DFT results

DFT-LDA predicts that Ti5Al3N3 (space group P3m1) (compare: mixture) has a DFT-LDA atomic volume of 12.29 A^3/atom and an E_form calculated within the LDA of -1.387 eV atom⁻¹.

DFT-LDA predicts that Y4Te4I (space group I4/m) (compare: mixture) has a DFT-LDA atomic volume of 29.45 A^3/atom and an E_form calculated within the LDA of -1.429 eV atom⁻¹.

DFT-LDA predicts that BaSc6In7Te14 (space group R-3) (compare: mixture) has a DFT-LDA atomic volume of 29.02 A^3/atom and an E_form calculated within the LDA of -0.849 eV atom⁻¹.

DFT-LDA gives full-Heusler Fe2TiGe (space group Fm-3m) (compare: mixture) a DFT-LDA atomic volume of 11.32 A^3/atom and an E_form calculated within the LDA of -0.569 eV atom⁻¹.

DFT-LDA predicts that KNaCaLu4O8 (space group P21/m) (compare: mixture) has a DFT-LDA atomic volume of 14.52 A^3/atom and an E_form calculated within the LDA of -3.344 eV atom⁻¹.

DFT-LDA predicts that Zr3Pt3Sb4 (space group I-43d) (compare: mixture) has a DFT-LDA atomic volume of 20.14 A^3/atom and an E_form calculated within the LDA of -0.858 eV atom⁻¹.

DFT-LDA gives KLiPt4Al8 (space group R-3m) (compare: mixture) a DFT-LDA atomic volume of 17.64 A^3/atom and an E_form calculated within the LDA of -0.797 eV atom⁻¹.

DFT-LDA predicts that Ca3ZnO4 (space group I-43m) (compare: mixture) has a DFT-LDA atomic volume of 12.07 A^3/atom and an E_form calculated within the LDA of -2.858 eV atom⁻¹.

When Pt0.5Ni0.5 (alloy, Fm-3m) is measured, the formation enthalpy is -9.264 kJ/mol (298 K, solid solution, from solid Pt and Ni). DFT-LDA gives L10 NiPt (space group P4/mmm) (compare: elements) a DFT-LDA atomic volume of 12.45 A^3/atom, an E_form calculated within the LDA of -0.078 eV atom⁻¹ and a largest atomic magnetic moment in the local density approximation of 0.29 μ_B.

DFT-LDA gives WB6O12 (space group R-3) (compare: mixture) a DFT-LDA atomic volume of 10.21 A^3/atom and an E_form calculated within the LDA of -2.575 eV atom⁻¹.

DFT-LDA gives MgB2C2 (space group Cmce) (compare: elements) a DFT-LDA atomic volume of 9.22 A^3/atom and an E_form calculated within the LDA of -0.166 eV atom⁻¹.

DFT-LDA predicts that Ca6PtGa2 (space group P-62m) (compare: mixture) has a DFT-LDA atomic volume of 26.28 A^3/atom, an E_form calculated within the LDA of -0.490 eV atom⁻¹ and a largest atomic magnetic moment in the local density approximation of 0.00 μ_B.

DFT-LDA gives L21 Fe2TiAl (compare: mixture) a DFT-LDA atomic volume of 11.56 A^3/atom, an E_form calculated within the LDA of -0.485 eV atom⁻¹ and a largest atomic magnetic moment in the local density approximation of 0.50 μ_B.

DFT-LDA gives LaCo4B (space group P6/mmm) (compare: mixture) a DFT-LDA atomic volume of 12.01 A^3/atom, an E_form calculated within the LDA of -0.244 eV atom⁻¹ and a largest atomic magnetic moment in the local density approximation of 1.37 μ_B.

DFT-LDA gives BiMg16Si7O31F (space group R3m) (compare: mixture) a DFT-LDA atomic volume of 9.52 A^3/atom and an E_form calculated within the LDA of -3.044 eV atom⁻¹.

DFT-LDA predicts that Zr2AlN MAX phase (compare: mixture) has a DFT-LDA atomic volume of 15.77 A^3/atom and an E_form calculated within the LDA of -1.303 eV atom⁻¹.

DFT-LDA predicts that Ho3Ni6Ge2 (space group Im-3m) (compare: mixture) (remark: 4f levels left out) has a DFT-LDA atomic volume of 14.43 A^3/atom and an E_form calculated within the LDA of -0.662 eV atom⁻¹.

DFT-LDA predicts that BaCu4Ag (space group Cmmm) (compare: mixture) has a DFT-LDA atomic volume of 16.48 A^3/atom and an E_form calculated within the LDA of -0.002 eV atom⁻¹.

DFT-LDA gives TaAu2 (space group I4/mmm) (compare: mixture) a DFT-LDA atomic volume of 16.61 A^3/atom and an E_form calculated within the LDA of -0.137 eV atom⁻¹.

DFT-LDA gives ScMg2 (space group P-3m1) (compare: mixture) a DFT-LDA atomic volume of 22.03 A^3/atom, an E_form calculated within the LDA of 0.000 eV atom⁻¹ and a largest atomic magnetic moment in the local density approximation of 0.00 μ_B.

DFT-LDA predicts that Tb6Mg23 (space group Fm-3m) (compare: mixture) (remark: 4f levels left out) has a DFT-LDA atomic volume of 23.34 A^3/atom and an E_form calculated within the LDA of -0.034 eV atom⁻¹.

DFT-LDA predicts that KCrP (space group P4/nmm) (compare: mixture) has a DFT-LDA atomic volume of 23.01 A^3/atom, an E_form calculated within the LDA of -0.367 eV atom⁻¹ and a largest atomic magnetic moment in the local density approximation of 0.00 μ_B.

DFT-LDA gives Sc4Hf2Ta4SnC8 (space group P2/m) (compare: mixture) a DFT-LDA atomic volume of 13.55 A^3/atom, an E_form calculated within the LDA of -0.798 eV atom⁻¹ and a largest atomic magnetic moment in the local density approximation of 0.00 μ_B.

DFT-LDA predicts that Zr9N11 (space group P2/m) (compare: mixture) has a DFT-LDA atomic volume of 13.53 A^3/atom and an E_form calculated within the LDA of -1.865 eV atom⁻¹.